crystal & symmetry & system & functional & average high-frequency dielectric constant \\
\hline
trigonal AlBN$_{2}$ & P3m1 & -0.8% biaxial strain in the (0001) plane & GGA-PBE & 4.893 \\